| Crystal | Symmetry | Case | Method | Remark | Principal ¹³C hyperfine coupling constant of smallest magnitude [MHz] | Middle principal component of the carbon-13 HFC tensor (ordered by magnitude) [MHz] | Principal ¹³C hyperfine coupling constant of largest magnitude [MHz] | Part of the ¹³C hyperfine constant a_iso due to core-electron spin polarization [MHz] |
|---|---|---|---|---|---|---|---|---|
| C | Fd-3m | Li on C's site, charge 0, spin 3/2, about C3v symmetry, nucleus: C with 4 C at 1.53 to 1.55 Å, 4.52 Å from the atom with the most spin, mean of 6 alike | DFT-HSE06 | - | 7.06 | 7.13 | 12.3 | -1.61 |
| HfO2 | #29 | pair made of the hydrogen interstitial and carbon on the oxygen site, charge 0, spin 1/2, on the O site with 3 Hf at a mean 2.10 Å, about C1 symmetry, nucleus: C with 1 H at 1.10 Å and 3 Hf at 2.14 to 2.29 Å, part of the defect and with the most spin | DFT-HSE06 | this charge is never the stable one; the electron may be partly the host's own | -22.5 | -24.4 | 165 | -70.8 |
| 4H-SiC | P63mc | interstitial Au, 4H polytype, charge 0, spin 1/2, about C1 symmetry, nucleus: C with 4 Si at 1.88 to 1.91 Å, 2.78 Å from the atom with the most spin | DFT-HSE06 | this charge is never the stable one | 15.3 | 15.6 | 24.3 | -2.18 |
| rutile SnO2 | - | carbon on the oxygen site, charge +3, spin 1/2, about C1 symmetry, nucleus: C with 2 O at 1.37 to 1.38 Å and 1 Sn at 2.18 Å, part of the defect and with the most spin | DFT-HSE06 | this charge is never the stable one; a lower, rearranged state exists | 48.1 | 50.3 | 205 | -57.5 |
| wurtzite AlN | P63mc | C on N's site next to Y on Al's site, charge 0, spin 1/2, about C3v symmetry, nucleus: C with 3 Al at 1.94 Å and 1 Y at 2.22 Å, part of the defect and with the most spin | DFT-HSE06 | - | -16.8 | -16.8 | 170 | -70.6 |
| alpha-Al2O3 | - | pair made of zinc on the aluminum site and carbon on the aluminum site, charge -1, spin 1/2, about C1 symmetry, nucleus: C with 3 O at 1.36 to 1.40 Å, part of the defect and with the most spin | DFT-HSE06 | - | 300 | 300 | 539 | -87.4 |